Simulation summary

formula	symmetry	theory	electronic permittivity by r2SCAN
trigonal Li₂ZrF₆	-	DFT-r2SCAN	2.27
CsCuAu2S2	Cmcm	DFT-r2SCAN	5.46
hexagonal B₂O₃	P6₁	DFT-r2SCAN	2.98
monoclinic K₃NBr₆	C2/m	DFT-r2SCAN	3.38